- ordered AlSe0.5S0.5 (P-6m2), +2.4% biaxial strain in (0001), no Poisson relaxation: PBE+D3(BJ) static dielectric constant ε_0 8